Simulation summary

At the PW91 level, the wurtzite InSb (10-10) surface [P63mc] (film thickness 12.0 Å) shows a theoretical band gap of 0.6 eV. As measured, bulk InSb (sphalerite, F-43m) has a band gap of 0.17 eV (300 K, direct). At the DFT-LDA level, boron at a substitutional site in BC8 C (1 of 32 replaced) (remark: doubtful: it includes the strain energy of another functional's geometry) shows a substitution energy of 1.5 eV. According to PET-OMat-S (machine-learned potential), Ag2CuAl2 [C2/m] has an arithmetic mean of the Voigt and Reuss shear moduli of 23.08 GPa and a Hill-averaged Young's modulus of 64.06 GPa. According to DFT (PBEsol), the Y2Sc2AlPN4 (010) surface [Imm2] (film thickness 4.5 Å) has a valence band maximum below the vacuum level of 2.8 eV. At the SevenNet-0 (machine-learned potential) level, a substitutional gold impurity at the palladium site in kotulskite (PdTe) [P63/mmc] (1 of 16 replaced) shows a substitution energy of 0.8 eV. At the r2SCAN+rVV10 level, a substitutional antimony impurity at the cobalt site in Cu2CoSnS4 [I-42m] (1 of 4 replaced) (remark: doubtful: the moment doesn't fit the electron count, so bands are partly filled on this k-mesh) shows a total spin moment per cell of 2.667 μ_B and a largest local magnetic moment (spin contribution) of 2.254 μ_B. According to PBE+D3(BJ), a 2D form of SnPt2SSe5 [Cm] (2 ML) has an avg. NN distance rNN of 2.505 Å, a separation of the outermost nuclei along the surface normal of 8.508 Å and an average interlayer spacing of 5.386 Å. According to DFT (PBE), Pb2SSe [R-3m] has a unit-cell edge length a of 4.322 Å and a length of lattice vector c of 21.17 Å. According to r2SCAN meta-GGA, the rhombohedral Bi (11-20) surface [R-3m] (film thickness 9.2 Å) (remark: doubtful: it includes the strain energy of another functional's geometry) has an E_surf of 0.4 J m-2. As measured, Bi (phase not stated) has a mean surface energy of 0.5 J/m² (513 K). At the EAM (force field) level, the (100) surface of NiCu6 [C2/m] (4.1 Å film) shows an E_surf of 2.3 J m-2. According to PET-MAD-S 1.6+D3(BJ) (machine-learned potential), ZrSn2PtSe8 [P2/m] has an E_form of -0.7 eV per atom. According to r2SCAN meta-GGA, Zn substituting for Ga (site 2 of 5) in Ga5Al2As7 [Cm] (1 in 15) has a theoretical largest energy gap near the Fermi level of 0.947 eV and a theoretical electronic gap between occupied and empty levels of 0.000 eV.